1. LaScZnGa [F-43m]: DFT-r2SCAN mean La Bader volume 23.3 Å^3, mean Sc Bader volume 14.0 Å^3, mean Zn Bader volume 24.8 Å^3, mean Ga Bader volume 29.0 Å^3